Within r2SCAN, a Zn atom (bonded to 4 O; 3.87 Å from the defect) at an O vacancy holding one H (charge -1; as H on metal; the missing O was bonded to 2 In and 2 Zn; nearest metals Zn at 1.6 Å, In at 1.9 Å, Zn at 2.3 Å, In at 2.8 Å and Zn at 3.5 Å) in amorphous In-Ga-Zn-O (In:Ga:Zn = 1:1:2) (remark: not checked against measurements; a learned potential made the glass; metals trap two of the electrons, and in HSE06 such forms are almost never as stable as charge +1; without the cell's charged background, about 0.2 eV higher per unit of positive charge; with the core hole its sign may differ) is found to have a ΔE_B(Zn 1s, initial state) with respect to the pristine-film Zn average of -0.14 eV and a Zn 1s binding energy shift in the initial-state approximation, relative to the same atom without the defect of -0.04 eV.